DFT results

Q: What does rev-vdW-DF2 give for the band of the C-H stretch of CH3 bonded to N (the highest in wavenumber of 3 such; 3 modes per cell) at the reacting site after the step N-H* + Hf(NMe2)4 → N-Hf(NMe2)3* + HNMe2 on NH2/NH-terminated β-Si3N4(0001) (6.0 NH2 nm⁻², 6.0 NH nm⁻²) (simulation cell of 1.5 nm²) (remark: not checked against measurements; the product may have lower forms)?
A: The absolute IR intensity A per cell (E-field perpendicular to the surface) is 14 km/mol.

Task: estimate the r2SCAN+rVV10 result for the ligand transfer F* + Si(CH3)4 → CH3* + SiF(CH3)3, which hands CH3 to a top Al atom (originally bonded to 3 O and 3 F) on F-terminated α-Al2O3(0001) (15.3 F/nm²) (cell area 1.37 nm²) (remark: not checked against measurements; a surface atom is also pulled from its site; the product has a lower form).
Answer: reaction energy from the separated reactants to the separated products 2.66 eV and desorption energy (E_des) of the gas-phase product 0.82 eV

Task: estimate the LAK on r2SCAN geometries result for an O atom (bonded to 2 Ga and 1 Zn; 3.93 Å from the defect) at interstitial H (charge -1; as a hydroxyl; nearest metals Ga at 2.4 Å, Zn at 2.6 Å, Zn at 2.8 Å, In at 2.9 Å and Ga at 3.0 Å) in amorphous phase of In-Ga-Zn-O with 4:2:3 cation stoichiometry (remark: such values missed their lab check; a learned potential made the glass; metals trap two of the electrons, and in HSE06 such forms are almost never as stable as charge +1).
Answer: ¹⁷O NMR quadrupolar coupling parameter C_Q 4.08 MHz

Q: What does r2SCAN+rVV10 give for wurtzite GaN with B on 4.17% of the cation sites ((0001) film at -2% biaxial strain, one quasi-random Ga46B2N48 cell, single domain) (remark: not checked against measurements)?
A: The elastic tensor component C11 is 411 GPa, the elastic tensor component C12 is 170 GPa, the elastic tensor component C13 is 110 GPa, the elastic tensor component C33 is 457 GPa and the elastic tensor component C44 is 97 GPa.

Q: What does ωB97M-V//ωB97X-D3(BJ) give for cleavage of the VCl–Cl bond in gas-phase VCl2 (remark: not checked against measurements)?
A: The BDE at 0 K is 4.74 eV.

Task: estimate the r2SCAN + Boltzmann transport result for body-centred cubic tungsten (110) surface carrying one sulfur adatom per surface cell (surface cell area 114 Å²) (remark: this method missed its lab check).
Answer: surface diffuseness 1 − p (0 = fully specular) 0.184, surface-scattering contribution to the resistivity–thickness product per surface, thick-film limit, averaged over current directions 2.67 μΩ cm nm, (ρ − ρ_bulk)·d per surface of a thick film, current parallel to [001] 3.01 μΩ cm nm, (ρ − ρ_bulk)·d per surface of a thick film, current parallel to [1-10] 2.33 μΩ cm nm, cross section for diffuse scattering per defect 16.3 Å² and surface-defect resistivity increase times thickness, referred to the clean surface, per 1 nm⁻² of defects 2.37 μΩ cm nm

Q: What does LAK on r2SCAN geometries give for an O atom (bonded to 2 In, 1 Ga and 1 Zn; to 1 In, 1 Ga and 1 Zn without the defect; 3.99 Å from the defect) at an O vacancy holding one H (charge -1; as H on metal; the missing O was bonded to 1 In, 2 Ga and 1 Zn; nearest metals Ga at 2.0 Å, Zn at 2.0 Å, Ga at 2.2 Å, In at 2.4 Å and Zn at 3.3 Å) in InGaZnO4 in the amorphous phase (remark: such values missed their lab check; a learned potential made the glass; it may ionize in a larger cell; metals trap two of the electrons, and in HSE06 such forms are almost never as stable as charge +1)?
A: The ¹⁷O NMR quadrupolar coupling parameter C_Q is 2.84 MHz.

Task: estimate the r2SCAN ΔSCF on r2SCAN+rVV10 geometries result for a C atom (in C2H5Zn; bonded to 3 H and C) of reacted ZnEt2 (split into C2H5Zn (on Co and Si) and C2H5 (on Si)) on clean CoSi2(111) with the surface stacking sequence Si/Co/Si (at a coverage of 0.91/nm²) (remark: not checked against measurements; other products may be lower).
Answer: C 1s core-electron binding energy shift (ΔCEBE) from C bonded to 3 H and C in an isolated ZnEt2 molecule, with the adsorbate-free slab's work function added -1.39 eV, initial-state part of the C 1s shift (relative to C bonded to 3 H and C in gaseous ZnEt2, after adding the adsorbate-free surface's work function) 0.45 eV and final-state (screening) part of the C 1s shift (relative to C bonded to 3 H and C in gaseous ZnEt2, after adding the adsorbate-free surface's work function) -1.84 eV

Task: estimate the DFT (r2SCAN) result for an O atom (bonded to 1 In and 2 Ga; 2.80 Å from the defect) at interstitial H (charge -1; as H on metal; nearest metals Zn at 1.8 Å, In at 1.8 Å, Ga at 2.5 Å, Ga at 3.1 Å and In at 3.2 Å) in amorphous phase of In-Ga-Zn-O with 2:2:1 cation stoichiometry (remark: such values missed their lab check; a learned potential made the glass; usually not the lowest form at this charge).
Answer: ¹⁷O NMR quadrupolar coupling parameter C_Q 5.68 MHz and electric-field-gradient (EFG) asymmetry η 0.07

Q: What does RPBE ΔSCF on r2SCAN+rVV10 geometries give for an N atom (in C6H14NSi; bonded to 2 C and Si) of reacted SiH3(NiPr2) (split into C6H14NSi (on Rh) and 3 × H (on Rh)) on pristine rhodium (111) substrate (at a coverage of 1.01/nm²) (remark: not checked against measurements; other products may be lower)?
A: The N 1s CLS (reference: N bonded to 2 C and Si in SiH3(NiPr2) gas, WF of the adsorbate-free surface added) is -0.73 eV.

Q: What does r2SCAN+rVV10 give for a Mg adatom on Ru(0001) (remark: the program warned about an electronic state)?
A: The nearest-neighbor Ru distance at the saddle point of the minimum-barrier hop is 2.59 angstrom, the adatom height at the transition state of the easiest hop, relative to the clean surface's outermost atom is 2.15 angstrom, the net Bader charge at the saddle point of the lowest-energy hopping path is 1.21 e and the unsigned Hirshfeld spin moment of the adatom in the transition state for the easiest hop is 0.00 μ_B.

Q: What does r2SCAN+rVV10 give for Ru(acac)3 adsorbed on bare Mo(110) (coverage 0.65 per nm², intact) (remark: partly dissociated, with a bond stretched by over 18%; at best metastable, as a reacted form is lower in r2SCAN+rVV10)?
A: The closest bonding distance of adsorbate Ru to surface Mo is 2.64 angstrom, the closest bonding distance of adsorbate O to surface Mo is 2.08 angstrom, the closest bonding distance of adsorbate C to surface Mo is 2.12 angstrom, the largest change in ruthenium-oxygen bond length on adsorption is 1.008 angstrom, the largest change in carbon-oxygen bond length on adsorption is 0.138 angstrom and the largest change in C–C bond distance upon adsorption is 0.080 angstrom.

Q: What does RPBE//rev-vdW-DF2 give for the reaction Co(acac)* → Co* + acac* on Al/Co-terminated CoAl(110) (acac: acetylacetonate) (remark: the program warned about an electronic state; may include the slab's own magnetism; DFT didn't follow the whole path)?
A: The ETS − EIS, with the adsorbed reactant as initial state is 0.73 eV.

Q: What does ωB97M-V//ωB97X-D3(BJ) give for the gas-phase dissociation GaH3(py) → GaH2(py) + H (py: pyridine) (remark: not checked against measurements)?
A: The BDE at 0 K is 3.47 eV.

Task: estimate the HSE06+rVV10 on r2SCAN+rVV10 geometries result for one Ir atom on suspended graphene with a C mono-vacancy under 6% tensile biaxial strain (remark: the same calculation in r2SCAN+rVV10 missed its lab check).
Answer: Eb at the lowest-energy site, relative to the free atom (positive = bound) 10.59 eV, ΔETS for atom permeation, referenced to the gas-phase atom -9.38 eV, energy relative to an adatom on the pristine sheet at its deepest site -8.82 eV and transition-state energy for passing through the sheet, relative to an adatom on the pristine sheet -7.62 eV

Task: estimate the DFT (PBEsol) result for Pt5GaP in No. 123 (r2SCAN-relaxed structure) (remark: the lattice has imaginary phonons at 295 K in one or more functionals).
Answer: Sharvin conductance per unit area through the (001) plane 0.210 ×10¹⁵ S/m², Sharvin conductance per unit area through the (100) plane 0.184 ×10¹⁵ S/m², Sharvin conductance per unit area through the (110) plane 0.190 ×10¹⁵ S/m², Sharvin conductance per unit area through the (101) plane 0.200 ×10¹⁵ S/m² and Sharvin conductance per unit area through the (111) plane 0.196 ×10¹⁵ S/m²

Task: estimate the r2SCAN + T-matrix and Boltzmann transport result for As substituting for In in InP (charge state +2, free-carrier scattering neglected, defect concentration 1 × 10²⁰ cm⁻³) (remark: this method missed its lab check on dopants that give free carriers; the defect's scattering is probably a little low).
Answer: LTC at 300 K with the defect modelled solely by changes in interatomic force constants 35.3 W/m·K

Task: estimate the transition-state theory on r2SCAN+rVV10 result for the reaction Al-O + H2O → Al-OH + H-O of one molecule with one Al-O bond in amorphous Al3O3N (at one 1.85 Å bond picked for a low transition state, with the attacked Al bonded to 4 O and 1 N, and the leaving O to 3 Al at angles of 132° and 139° to the bond) (remark: not checked against measurements; a learned potential made the glass; other bonds change too; may be several orders of magnitude too high; the search is unsure in glasses with a metal; includes the molecule's move from another atom, where it may react more easily; rough, as the saddle's unstable mode wasn't resolved; a higher saddle may lie on the way; no tunnelling or back reaction).
Answer: log₁₀ k (k in s⁻¹, from the reactant complex, 25 °C) 11.1

Task: estimate the HSE06 ΔSCF on r2SCAN+rVV10 geometries result for an F atom (bonded to Si of the surface; one of 2 alike) of reacted F2 (split into 2 × F (on Si)) on H-terminated Si(110) (one H per top-layer Si atom) (at a coverage of 0.80/nm²) (remark: not checked against measurements; other products may be lower).
Answer: F 1s binding energy shift relative to F bonded to F in gas-phase F2 -6.23 eV

Q: What does HISS + transition-state theory with a kT/h prefactor give for vacant O site near the boundary between non-crystalline SiO2 and non-crystalline InGaZnO4 (model 2) (1.8 Å into the amorphous SiO2 from interface 2, total charge +1, reaction: H in the O vacancy → the vacancy + H on a nearby anion) (remark: one path at one site in one model; not checked against measurements)?
A: The log10 of the ZPE-corrected forward rate constant in s⁻¹ at 125 °C is -18.1, the log10 of the ZPE-corrected forward rate constant in s⁻¹ at 400 °C is -5.2, the log10 of the backward rate constant in s⁻¹, including ZPE correction, at 125 °C is 11.0 and the log10 of the backward rate constant in s⁻¹, including ZPE correction, at 400 °C is 12.0.

Task: estimate the DFT (r2SCAN) result for P substituting for Ni at the (101) twin boundary in MnP-type NiSi (one solute atom per 1.01 nm²) (remark: not checked against measurements; the fracture surfaces are metastable).
Answer: Rice-Wang change in work of separation per solute atom, solute at its most stable site on either fracture surface (negative if embrittling) -1.65 eV, ΔW_sep (solute at its lowest-energy fracture-surface site) -0.26 J/m2 and ΔE_seg,surf vs substitutional site in bulk NiSi, most stable site on either fracture surface, negative if bound -3.62 eV

Q: What does rev-vdW-DF2 give for EtCp/Ir(211) (A = 1.09 nm²) (remark: not checked against measurements)?
A: The mean formation energy per adsorbate at 0.9 per nm², against CH4(g) and H2(g) is 4.07 eV, the mean formation energy per adsorbate at 1.8 per nm², against CH4(g) and H2(g) is 4.20 eV and the mean formation energy per adsorbate at 2.7 per nm², against CH4(g) and H2(g) is 4.48 eV.

Q: What does DFT-LDA give for polar Pca2₁ ZrO2 with cation-site fractions of 3.12% Sc and 3.12% Ta (zero pressure, single Zr30ScTaO64 SQS realization, uniform (no nucleation or domain walls) switching via Pbcm with through-plane O displacement past the cations) (remark: not checked against measurements)?
A: The polarization switching barrier is 131.4 meV per formula unit, the ΔE between final and initial polarization states, E_final − E_initial, with dopants kept on their original sites is -0.2 meV per formula unit and the Ps along c (ΔP/2) is 66.4 μC/cm2.

Q: What does HSE06 on r2SCAN+rVV10 geometries give for monoclinic (P21/c) HfO2 with Nb on 12.5% of the cation sites and N on 6.25% of the anion sites (stress-free, one quasi-random Hf28Nb4O60N4 cell) (remark: not checked against measurements)?
A: The calculated band-gap energy (counting any defect levels) is 4.10 eV.

Q: What does rev-vdW-DF2//r2SCAN+rVV10 give for diamond (100) surface, initially bare with (2×1) symmetric dimers, with 15.8 × 10¹⁴ F atoms/cm² adsorbed (cell area 1.01 nm²) (remark: r2SCAN+rVV10 missed its lab check on level shifts; r2SCAN+rVV10's magnetism here may be an artefact)?
A: The ΔV_vac relative to the unmodified surface, referenced to the bulk-like potential in the slab interior is 1.39 eV.

Task: estimate the PBEsol on r2SCAN+rVV10 geometries result for a slab model of the orthorhombic Pca21 Hf0.5Zr0.5O2 (111) surface (free-standing, 3 cation layers) (polar axis along c, alternating Hf and Zr planes, 4 H2O adsorbed per 45 Å² surface cell on each side) (remark: not checked against measurements).
Answer: parent bulk phase energy with the monoclinic (P21/c) bulk set to zero 55.2 meV per cation

Task: estimate the r2SCAN-D4//ωB97X-D3(BJ) result for the dissociative attachment process e + TaO2Br → Br⁻ + TaO2 in the gas phase (remark: not checked against measurements).
Answer: thermodynamic threshold (T = 0 K) 0.64 eV

Task: estimate the HSE06 on r2SCAN geometries result for an O atom (bonded to 5 Zn; to 4 Zn without the defect; 3.79 Å from the defect) at an O vacancy holding one H (charge -1; as H on metal; the missing O was bonded to 1 In and 3 Zn; nearest metals Zn at 1.5 Å, Zn at 1.8 Å, In at 2.0 Å, Zn at 2.5 Å and Zn at 3.1 Å) in amorphous indium zinc oxide with an atomic In:Zn ratio of 1:3 (remark: such values missed their lab check; a learned potential made the glass; it may ionize in a larger cell; metals trap two of the electrons, and in HSE06 such forms are almost never as stable as charge +1).
Answer: ¹⁷O NMR quadrupolar coupling parameter C_Q 1.94 MHz

Task: estimate the transition-state theory on r2SCAN+rVV10 (no better than guessing on published processes) result for the initial uptake of tricarbonyl(trimethylenemethane)ruthenium after the inhibitor trimethoxy(propyl)silane (100 Pa; a layer with a one-molecule gap in each cell wherever it stays) on surface pair a-Si3N4 (NH2 at 4.3 nm⁻², NH at 4.3 nm⁻²) versus a-SiO2 (OH at 4.1 nm⁻²) (precursor pressure of 10 Pa) (remark: this method missed its lab check on sticking probabilities; first steps on ideal surfaces, not a film's selectivity; one patch of a glass that a learned potential made; the limits are for a further step that takes 1 s or no time; the reference surface relaxed to a lower form; the slab has a lower form; this approach missed its lab check on selectivity).
Answer: lower-bound estimate of the decadic logarithm of the uptake-rate ratio of Si3N4 to SiO2 at 150 °C -6.2, lower-bound estimate of the decadic logarithm of the uptake-rate ratio of Si3N4 to SiO2 at 250 °C -6.6, lower-bound estimate of the decadic logarithm of the uptake-rate ratio of Si3N4 to SiO2 at 350 °C -5.3, upper limit of lg(R_Si3N4/R_SiO2) at T = 150 °C -2.2, upper limit of lg(R_Si3N4/R_SiO2) at T = 250 °C 0.0 and upper limit of lg(R_Si3N4/R_SiO2) at T = 350 °C 2.2

Task: estimate the RPA+rSE@PBEsol//r2SCAN+rVV10 result for HfCl4 adsorbed on amorphous SiO2 with 4.1 OH per nm² (coverage 0.69 per nm², intact) (remark: not checked against measurements; distant slab atoms move, so it may depend on the cell's size; one small patch, and a learned potential made the glass; the surface is metastable, as it has a lower form).
Answer: binding energy to the surface (negative if bound) -1.35 eV

Task: estimate the optB88-vdW//rev-vdW-DF2 result for the reaction Co(acac)2* → Co(CH3C(O)CHC(CH2)O)(acac)* + H* on Co/Si-terminated CoSi(100) (acac: acetylacetonate) (remark: this method puts whole depositions too far uphill).
Answer: reaction energy relative to isolated adsorbed species, without coadsorbate interactions 0.37 eV

Task: estimate the ωB97M-V//ωB97X-D3(BJ) result for gaseous WO2(OMe)⁻ (anion of: methoxodioxotungsten).
Answer: spin multiplicity of the ground state 1